Relaxed structures from a DFT study of As on Ga's site in Ga3AlP4 (P-43m)

They can include metastable forms and reference structures, such as a clean host or a free molecule. Learned potentials proposed many of the starting structures, and made any amorphous part.

A periodic cell (Al12AsGa35P48, charge -2), relaxed in r2SCAN with forces of up to 0.10 eV/Å left:
96
Lattice="5.4595 10.9189 5.4595 5.4595 5.4595 -10.9189 -5.4595 10.9189 -5.4595" pbc="T T T"
Ga 2.725 10.917 -13.644
P 1.382 14.992 -12.303
Al 0.038 16.414 -10.977
Ga 2.796 8.261 -10.874
Al 0.012 10.914 -10.927
Al 5.397 10.874 -10.894
Ga 2.717 13.619 -10.933
Ga -2.709 13.658 -10.911
Ga 2.728 19.103 -10.922
Al 5.455 21.829 -10.921
P 1.357 12.283 -9.555
P -1.314 15.01 -9.565
P 4.086 15.006 -9.57
P 6.819 17.734 -9.558
P 4.171 9.51 -9.507
P 1.369 17.745 -9.543
P 4.122 20.462 -9.536
Ga 2.78 10.877 -8.283
Ga -2.726 10.92 -8.19
Ga -0.007 13.63 -8.194
Ga 5.457 13.639 -8.197
Ga 2.724 16.373 -8.193
Ga 5.474 19.109 -8.178
Ga 2.738 21.836 -8.2
Ga 5.463 24.56 -8.193
As 5.895 7.655 -7.671
P 1.367 9.577 -6.865
P -1.359 12.276 -6.824
P 4.082 12.275 -6.844
P 1.362 15.002 -6.833
P 6.824 15.011 -6.835
P 4.099 17.735 -6.831
P 9.552 17.746 -6.822
P 1.363 20.472 -6.837
P 6.834 20.46 -6.822
P 4.098 23.199 -6.825
P 3.89 6.661 -6.698
P 6.959 9.724 -6.692
Ga -2.715 8.181 -5.465
Ga 2.671 8.194 -5.468
Al 0.004 10.899 -5.476
Al 5.457 10.949 -5.457
Ga -2.745 13.64 -5.481
Ga 2.731 13.637 -5.477
Ga 8.189 13.639 -5.463
Al -0.008 16.356 -5.474
Al 5.461 16.373 -5.464
Ga 2.734 19.105 -5.472
P -3.986 12.138 -4.206
P 1.366 6.799 -4.082
P -1.309 9.504 -4.105
P 4.084 9.548 -4.119
P 1.36 12.278 -4.109
P 6.813 12.297 -4.08
P -1.377 15.009 -4.103
P 4.094 15.004 -4.1
P 9.546 15.013 -4.102
P 1.368 17.726 -4.125
P 6.82 17.756 -4.13
P 4.094 20.473 -4.104
Ga -2.692 10.873 -2.75
Ga 8.118 16.347 -2.756
Ga 2.752 5.427 -2.746
Ga 0.014 8.147 -2.726
Ga 5.455 8.182 -2.739
Ga 2.721 10.902 -2.742
Ga -0.005 13.636 -2.735
Ga 5.447 13.634 -2.711
Ga 2.73 16.37 -2.74
Ga 0.028 19.098 -2.744
Ga 5.467 19.1 -2.738
P 1.357 4.102 -1.373
P -1.36 6.818 -1.367
P 4.093 6.82 -1.371
P 1.363 9.543 -1.372
P -1.36 12.273 -1.373
P 4.079 12.263 -1.365
P 1.363 15.008 -1.372
P 6.798 14.987 -1.359
P 4.1 17.729 -1.376
P -1.341 17.758 -1.378
P 1.376 20.457 -1.386
Ga 2.723 8.181 -0.003
Al -0.003 10.912 -0.012
Al 5.462 10.91 -0.004
Ga 2.725 13.639 0
Al 5.462 16.37 0.004
Al 0.001 21.812 -0.031
P 1.351 6.82 1.341
P 1.365 17.74 1.349
P 4.101 9.547 1.36
P 6.827 12.281 1.352
P 4.091 15.007 1.364
Ga 2.736 5.492 2.719
Ga 2.739 10.92 2.729
Ga 5.465 13.637 2.732

A periodic cell (Al6AsGa17P24, charge +2), relaxed in HSE06:
48
Lattice="-5.4595 -5.4595 5.4595 -5.4595 5.4595 5.4595 -5.4595 0 -10.9189" pbc="T T T"
P -6.814 1.387 -6.836
Ga -8.17 -2.669 -5.482
Al -10.878 0.016 -5.48
Al -5.402 0 -5.45
Ga -8.206 2.792 -5.437
P -9.555 -4.077 -4.082
P -12.28 -1.372 -4.082
P -6.805 -1.35 -4.111
P -9.547 1.371 -4.103
Ga -8.163 0.019 -2.776
As -10.919 -2.722 -2.733
Ga -13.675 0.021 -2.681
Ga -2.728 -0.015 -2.731
Ga -10.916 2.742 -2.729
Ga -5.46 2.724 -2.708
P -9.559 -1.375 -1.376
P -4.091 -1.369 -1.367
P -6.834 1.35 -1.361
P -12.287 1.371 -1.355
P -9.549 4.084 -1.359
Ga -8.16 -2.781 0.02
Al -10.955 0.018 0.022
Al -5.463 -0.014 -0.012
Al -0.055 0.001 -0.007
Ga -8.179 2.72 0.009
P -9.553 -4.088 1.379
P -12.285 -1.352 1.382
P -6.827 -1.366 1.351
P -9.54 1.344 1.354
P -4.117 1.367 1.365
P -6.824 4.089 1.367
Ga -5.454 -2.735 2.708
Ga -8.187 -0.018 2.73
Ga -2.743 -0.006 2.667
Ga -10.894 2.726 2.716
Ga -5.479 2.725 2.743
Ga -13.627 -0.008 2.792
P -6.821 -4.09 4.08
P -9.546 -1.366 4.11
P -4.085 -1.349 4.076
P -6.832 1.342 4.108
P -12.257 1.368 4.095
P -4.113 4.109 4.113
Ga -8.213 -2.783 5.439
Ga -8.195 2.72 5.449
Al -10.912 -0.014 5.472
P -9.541 1.351 6.819
P -6.825 4.082 6.819

A periodic cell (Al6AsGa17P24, charge +1, net moment 1 μB), relaxed in HSE06:
48
Lattice="-5.4595 -5.4595 5.4595 -5.4595 5.4595 5.4595 -5.4595 0 -10.9189" pbc="T T T"
P -6.856 1.328 -6.793
Ga -8.171 -2.695 -5.474
Al -10.894 0.013 -5.475
Al -5.419 -0.007 -5.448
Ga -8.203 2.766 -5.445
P -9.517 -4.131 -4.126
P -6.807 -1.36 -4.1
P -9.55 1.369 -4.095
Ga -8.163 0.018 -2.756
As -10.919 -2.732 -2.728
Ga -13.672 0.019 -2.704
Ga -2.727 -0.01 -2.729
Ga -10.916 2.738 -2.73
Ga -5.455 2.726 -2.719
P -4.091 -1.367 -1.364
P -12.283 1.368 -1.365
P -6.824 1.363 -1.361
P -9.546 4.085 -1.365
P -9.515 -1.328 -1.33
Ga -8.166 -2.756 0.017
Al -10.939 0.015 0.018
Al -5.46 -0.008 -0.007
Al -0.035 -0.005 -0.011
Ga -8.182 2.725 0.005
P -9.548 -4.089 1.376
P -12.279 -1.366 1.375
P -6.823 -1.359 1.364
P -9.546 1.359 1.36
P -4.109 1.367 1.363
P -6.824 4.091 1.366
Ga -5.46 -2.732 2.717
Ga -8.187 -0.004 2.73
Ga -2.749 -0.012 2.692
Ga -10.903 2.727 2.728
Ga -5.471 2.727 2.734
Ga -13.626 -0.012 2.766
P -6.825 -4.088 4.083
P -9.551 -1.36 4.094
P -4.095 -1.366 4.084
P -12.266 1.367 4.098
P -6.828 1.357 4.102
P -4.107 4.1 4.1
Ga -8.209 -2.757 5.442
Al -10.914 -0.008 5.467
Ga -8.191 2.726 5.455
P -6.861 -1.33 6.792
P -9.55 1.365 6.82
P -6.826 4.086 6.824

A periodic cell (Al6AsGa17P24), relaxed in HSE06:
48
Lattice="-5.4595 -5.4595 5.4595 -5.4595 5.4595 5.4595 -5.4595 0 -10.9189" pbc="T T T"
P -6.885 1.27 -6.759
Ga -8.174 -2.723 -5.46
Ga -8.201 2.736 -5.459
Al -5.441 -0.019 -5.439
P -9.498 -4.181 -4.157
P -6.809 -1.37 -4.083
P -9.553 1.369 -4.089
P -12.283 4.092 -4.092
As -10.918 -2.729 -2.724
Ga -5.453 -2.731 -2.71
Ga -8.163 0.019 -2.735
Ga -2.73 -0.011 -2.731
Ga -10.918 2.731 -2.729
P -4.093 -1.363 -1.352
P -12.281 1.367 -1.37
P -6.808 1.379 -1.367
P -9.55 4.093 -1.369
P -9.477 -1.277 -1.279
Ga -8.168 -2.731 0.018
Al -10.926 0.021 0.019
Al -5.462 0.001 -0.001
Ga -8.188 2.727 -0.005
P -9.545 -4.095 1.367
P -12.27 -1.383 1.357
P -6.816 -1.353 1.378
P -9.557 1.378 1.369
P -4.095 1.36 1.355
P -6.823 4.096 1.354
Ga -10.904 -2.727 2.725
Ga -5.469 -2.731 2.733
Ga -13.621 -0.022 2.738
Ga -8.185 0.015 2.729
Ga -2.757 -0.027 2.719
Ga -5.46 2.728 2.711
P -6.83 -4.096 4.089
P -9.556 -1.351 4.079
P -4.106 -1.386 4.101
P -12.278 1.36 4.105
P -6.815 1.377 4.093
P -4.103 4.089 4.083
Ga -8.206 -2.733 5.439
Al -5.447 0.018 5.444
Al -5.475 5.442 5.44
Al -10.913 -0.001 5.462
Ga -8.186 2.727 5.463
P -6.891 -1.288 6.745
P -9.563 1.376 6.826
Ga -8.209 0.016 8.194

A periodic cell (Al6AsGa17P24, charge -1, net moment 1 μB), relaxed in HSE06:
48
Lattice="-5.4595 -5.4595 5.4595 -5.4595 5.4595 5.4595 -5.4595 0 -10.9189" pbc="T T T"
P -6.9 1.211 -6.741
Ga -8.188 2.726 -5.472
Ga -8.191 -2.734 -5.445
Al -5.439 -0.032 -5.421
P -9.488 -4.242 -4.173
P -6.824 -1.372 -4.066
P -9.547 1.376 -4.098
P -12.282 4.088 -4.092
As -10.912 -2.923 -2.716
Ga -5.464 -2.717 -2.696
Ga -8.171 0.035 -2.717
Ga -2.729 -0.008 -2.731
Ga -10.919 2.716 -2.728
P -12.29 1.373 -1.359
P -6.796 1.393 -1.37
P -9.552 4.089 -1.369
P -6.831 -4.09 -1.347
P -4.095 -1.353 -1.344
P -9.503 -1.246 -1.294
Ga -8.198 -2.692 -0.006
Al -10.907 0.04 0.02
Al -5.464 0.007 0.005
Ga -8.191 2.726 -0.005
P -12.253 -1.386 1.345
P -4.083 1.369 1.346
P -6.823 4.106 1.344
P -9.54 -4.09 1.361
P -6.826 -1.349 1.374
P -9.563 1.399 1.388
Ga -10.892 -2.717 2.72
Ga -5.479 -2.719 2.738
Ga -13.604 -0.036 2.74
Ga -8.185 0.02 2.729
Ga -2.774 -0.04 2.717
Ga -5.449 2.743 2.695
P -6.835 -4.089 4.094
P -4.122 -1.387 4.115
P -9.546 -1.347 4.086
P -6.808 1.398 4.071
Al -5.469 0.037 5.443
Al -5.479 5.428 5.419
Ga -8.174 -2.692 5.463
Al -10.911 0.007 5.456
Ga -8.182 2.726 5.461
P -6.862 -1.259 6.762
P -9.573 1.391 6.827
Ga -8.2 0.029 8.173
P -9.549 -1.371 9.525

A periodic cell (Al6AsGa17P24, charge -2), relaxed in HSE06:
48
Lattice="-5.4595 -5.4595 5.4595 -5.4595 5.4595 5.4595 -5.4595 0 -10.9189" pbc="T T T"
Ga -8.156 -0.012 -8.107
P -6.738 1.356 -6.904
Ga -8.176 -2.759 -5.458
Al -5.542 -0.004 -5.486
Ga -8.119 2.643 -5.54
Al -10.858 -0.07 -5.395
P -9.462 -4.263 -4.225
P -6.804 -1.399 -4.07
P -4.112 1.319 -4.1
P -9.516 1.386 -4.109
As -10.502 -2.231 -3.194
Ga -10.893 2.721 -2.753
Ga -5.466 -2.745 -2.687
Ga -8.182 -0.008 -2.743
Ga -2.747 -0.025 -2.725
P -12.256 1.355 -1.392
P -6.796 1.379 -1.377
P -4.098 -1.383 -1.326
P -9.569 4.084 -1.346
P -9.435 -1.221 -1.205
Ga -8.199 -2.753 0.03
Al -10.932 0.015 0.034
Al -5.483 -0.009 0.011
Ga -8.197 2.704 -0.007
P -12.273 -1.416 1.341
P -6.833 -1.379 1.396
P -4.098 1.301 1.376
P -9.563 1.374 1.399
P -6.832 4.08 1.353
Ga -10.901 -2.734 2.711
Ga -13.65 -0.067 2.714
Ga -5.457 2.7 2.703
Ga -5.486 -2.742 2.756
Ga -8.17 0.021 2.76
P -6.844 -4.131 4.109
P -9.561 -1.366 4.078
P -4.095 -1.414 4.088
P -12.306 1.329 4.109
P -6.763 1.347 4.12
P -4.101 4.039 4.083
Al -5.465 5.385 5.447
Ga -8.245 -2.774 5.456
Al -10.922 -0.011 5.464
Ga -8.171 2.689 5.468
P -7.012 -1.243 6.689
P -9.588 1.372 6.837
P -6.842 4.074 6.839
Ga -8.236 0.002 8.218

A periodic cell (Al6AsGa17P24, charge +2), relaxed in DD-RSH-CAM:
48
Lattice="-5.4595 -5.4595 5.4595 -5.4595 5.4595 5.4595 -5.4595 0 -10.9189" pbc="T T T"
P -6.809 1.391 -6.839
P -9.577 4.115 -6.799
Ga -8.171 -2.669 -5.481
Al -10.877 0.011 -5.475
Al -5.401 0.005 -5.454
Ga -8.205 2.792 -5.438
P -9.561 -4.073 -4.079
P -12.274 -1.376 -4.078
P -6.799 -1.345 -4.118
P -9.549 1.367 -4.106
P -4.098 1.371 -4.082
Ga -8.164 0.015 -2.776
As -10.919 -2.723 -2.732
Ga -13.674 0.018 -2.681
Ga -2.728 -0.013 -2.731
Ga -10.916 2.741 -2.729
Ga -5.461 2.725 -2.705
P -9.565 -1.379 -1.379
P -4.094 -1.366 -1.365
P -6.834 1.345 -1.357
P -12.286 1.367 -1.353
P -9.552 4.087 -1.357
Ga -8.162 -2.782 0.017
Al -10.956 0.013 0.018
Al -5.463 -0.014 -0.012
Al -0.055 0.006 -0.003
Ga -8.179 2.721 0.009
P -6.825 -1.363 1.347
P -9.543 1.337 1.347
P -12.284 -1.348 1.381
P -4.123 1.365 1.364
P -6.821 4.092 1.366
Ga -5.453 -2.734 2.706
Ga -8.187 -0.019 2.73
Ga -2.742 -0.003 2.666
Ga -10.893 2.726 2.711
Ga -5.481 2.725 2.748
Ga -13.628 -0.005 2.792
P -6.817 -4.09 4.082
P -9.547 -1.363 4.115
P -4.087 -1.346 4.077
P -6.829 1.335 4.115
P -12.251 1.366 4.096
Ga -8.212 -2.783 5.442
Ga -8.195 2.721 5.448
Al -10.912 -0.014 5.472
P -9.541 1.347 6.816
P -6.822 4.085 6.817

A periodic cell (Al6AsGa17P24, charge +1, net moment 1 μB), relaxed in DD-RSH-CAM:
48
Lattice="-5.4595 -5.4595 5.4595 -5.4595 5.4595 5.4595 -5.4595 0 -10.9189" pbc="T T T"
P -6.846 1.333 -6.798
Ga -8.173 -2.695 -5.474
Al -10.898 0.014 -5.474
Al -5.425 -0.006 -5.447
Ga -8.201 2.765 -5.445
P -9.527 -4.128 -4.122
P -6.806 -1.357 -4.102
P -9.555 1.366 -4.102
P -4.096 1.364 -4.088
Ga -8.166 0.018 -2.757
As -10.917 -2.727 -2.728
Ga -13.669 0.019 -2.703
Ga -2.727 -0.01 -2.73
Ga -10.917 2.736 -2.73
Ga -5.455 2.728 -2.721
P -4.093 -1.363 -1.359
P -12.278 1.365 -1.358
P -6.819 1.358 -1.36
P -9.554 4.091 -1.359
P -9.521 -1.33 -1.329
Ga -8.167 -2.758 0.019
Al -10.936 0.016 0.018
Al -5.459 -0.006 -0.006
Al -0.03 -0.007 -0.011
Ga -8.183 2.724 0.002
P -12.274 -1.36 1.368
P -6.817 -1.357 1.359
P -9.549 1.357 1.358
P -4.106 1.363 1.36
P -6.821 4.094 1.36
Ga -5.46 -2.732 2.72
Ga -8.187 -0.006 2.729
Ga -2.746 -0.014 2.693
Ga -10.903 2.727 2.73
Ga -5.47 2.726 2.73
Ga -13.629 -0.014 2.765
P -6.818 -4.096 4.089
P -9.557 -1.356 4.1
P -4.1 -1.36 4.091
P -12.267 1.363 4.1
P -6.824 1.355 4.103
P -4.108 4.102 4.101
Ga -8.207 -2.757 5.439
Al -10.917 -0.006 5.467
Ga -8.191 2.724 5.456
P -6.854 -1.332 6.793
P -9.555 1.359 6.819
P -6.82 4.09 6.818

A periodic cell (Al6AsGa17P24), relaxed in DD-RSH-CAM:
48
Lattice="-5.4595 -5.4595 5.4595 -5.4595 5.4595 5.4595 -5.4595 0 -10.9189" pbc="T T T"
P -6.873 1.274 -6.762
Ga -8.178 -2.721 -5.456
Ga -8.198 2.738 -5.463
Al -5.438 -0.017 -5.441
P -9.51 -4.177 -4.154
P -6.805 -1.366 -4.087
P -9.554 1.369 -4.094
P -12.28 4.095 -4.094
As -10.918 -2.73 -2.724
Ga -5.453 -2.732 -2.71
Ga -8.166 0.015 -2.738
Ga -2.73 -0.012 -2.731
Ga -10.918 2.731 -2.729
P -12.28 1.367 -1.364
P -6.808 1.374 -1.366
P -9.552 4.096 -1.367
P -4.096 -1.36 -1.348
P -9.49 -1.28 -1.283
Ga -8.172 -2.731 0.014
Al -10.929 0.02 0.018
Al -5.463 0.001 -0.002
Ga -8.189 2.726 -0.005
P -9.548 -4.097 1.366
P -12.269 -1.38 1.357
P -6.816 -1.351 1.373
P -9.561 1.374 1.364
P -4.098 1.358 1.352
P -6.82 4.098 1.35
Ga -10.904 -2.726 2.727
Ga -5.468 -2.73 2.731
Ga -13.624 -0.019 2.738
Ga -8.185 0.015 2.729
Ga -2.754 -0.024 2.719
Ga -5.461 2.728 2.711
P -6.827 -4.098 4.091
P -4.108 -1.382 4.102
P -9.556 -1.349 4.084
P -12.276 1.357 4.108
P -6.811 1.373 4.098
P -4.108 4.093 4.087
Ga -8.202 -2.733 5.442
Al -5.444 0.017 5.445
Al -5.477 5.444 5.441
Al -10.912 -0.001 5.462
Ga -8.185 2.726 5.463
P -6.878 -1.292 6.75
P -9.563 1.371 6.824
Ga -8.205 0.013 8.196

A periodic cell (Al6AsGa17P24, charge -1, net moment 1 μB), relaxed in DD-RSH-CAM:
48
Lattice="-5.4595 -5.4595 5.4595 -5.4595 5.4595 5.4595 -5.4595 0 -10.9189" pbc="T T T"
P -6.886 1.215 -6.743
Ga -8.184 2.728 -5.475
Ga -8.194 -2.732 -5.442
Al -5.435 -0.031 -5.42
P -9.501 -4.237 -4.171
P -6.82 -1.368 -4.07
P -9.548 1.375 -4.104
P -12.278 4.091 -4.093
As -10.912 -2.916 -2.717
Ga -5.464 -2.717 -2.696
Ga -8.176 0.031 -2.719
Ga -2.729 -0.01 -2.731
Ga -10.919 2.715 -2.728
P -12.29 1.372 -1.354
P -6.796 1.386 -1.368
P -9.555 4.092 -1.368
P -6.827 -4.092 -1.343
P -4.097 -1.352 -1.34
P -9.519 -1.252 -1.299
Ga -8.203 -2.693 -0.01
Al -10.91 0.039 0.02
Al -5.465 0.006 0.004
Ga -8.192 2.725 -0.007
P -12.254 -1.381 1.345
P -4.086 1.368 1.343
P -6.82 4.107 1.341
P -9.542 -4.091 1.36
P -6.826 -1.349 1.37
P -9.566 1.395 1.384
Ga -10.893 -2.717 2.721
Ga -5.477 -2.719 2.736
Ga -13.608 -0.031 2.741
Ga -8.185 0.019 2.729
Ga -2.77 -0.035 2.716
Ga -5.449 2.744 2.695
P -6.833 -4.091 4.094
P -4.122 -1.382 4.114
P -9.547 -1.347 4.09
P -6.804 1.395 4.075
Al -5.465 0.036 5.443
Al -5.482 5.43 5.419
Ga -8.17 -2.693 5.467
Al -10.91 0.006 5.456
Ga -8.181 2.725 5.461
P -6.847 -1.265 6.768
P -9.573 1.385 6.825
Ga -8.195 0.025 8.175
P -9.552 -1.367 9.529

A periodic cell (Al6AsGa17P24, charge -2), relaxed in DD-RSH-CAM with forces of up to 0.11 eV/Å left:
48
Lattice="-5.4595 -5.4595 5.4595 -5.4595 5.4595 5.4595 -5.4595 0 -10.9189" pbc="T T T"
Ga -8.147 -0.003 -8.104
P -6.71 1.374 -6.921
Ga -8.183 -2.755 -5.451
Al -5.543 0.001 -5.491
Ga -8.11 2.642 -5.549
Al -10.854 -0.07 -5.395
P -9.478 -4.264 -4.222
P -6.798 -1.394 -4.075
P -4.118 1.315 -4.102
P -9.515 1.389 -4.116
As -10.502 -2.235 -3.189
Ga -10.893 2.722 -2.753
Ga -5.466 -2.744 -2.686
Ga -8.19 -0.015 -2.747
Ga -2.748 -0.026 -2.725
P -12.256 1.36 -1.385
P -6.8 1.37 -1.379
P -4.101 -1.381 -1.322
P -9.574 4.086 -1.341
P -9.45 -1.223 -1.202
Ga -8.203 -2.757 0.028
Al -10.937 0.017 0.038
Al -5.484 -0.008 0.01
Ga -8.198 2.702 -0.008
P -12.274 -1.414 1.34
P -6.829 4.081 1.35
P -6.834 -1.377 1.39
P -4.099 1.296 1.376
P -9.566 1.37 1.398
Ga -10.903 -2.735 2.713
Ga -13.655 -0.066 2.715
Ga -5.458 2.699 2.702
Ga -5.485 -2.741 2.753
Ga -8.168 0.022 2.761
P -6.84 -4.134 4.11
P -9.561 -1.364 4.084
P -4.094 -1.408 4.086
P -12.305 1.326 4.111
P -6.758 1.342 4.126
P -4.103 4.039 4.086
Al -5.47 5.381 5.446
Ga -8.241 -2.777 5.459
Al -10.922 -0.011 5.464
Ga -8.172 2.687 5.468
P -6.998 -1.246 6.693
P -9.587 1.365 6.837
P -6.843 4.076 6.839
Ga -8.231 0 8.224
